tetragonal CuBaSF (P4/nmm, no. 129)
functional: LDA+U
me*: 0.48 mₑ